When a ruthenium-on-silicon substitution in 3C-silicon carbide (spin magnetic moments of 1 and 0 μB in charge states +1 and 0, respectively) is calculated with HISS (remark: this method missed its lab check), the transition level above valence band (+1/0) is 0.98 eV and the transition level below conduction band (+1/0) is 1.77 eV.
We ran PBE0-D3(BJ)//ωB97X-D3(BJ) on the gas-phase reaction of PtF₆ with CH₃C(O)OH to form Pt(CH₃C(O)O)F₅ by proton transfer and HF elimination (remark: the same calculation in ωB97M-V missed its lab check on transition metals' reaction enthalpies; strong spin-orbit coupling is left out) and found that its reaction enthalpy at 298 K is -90.3 kJ/mol.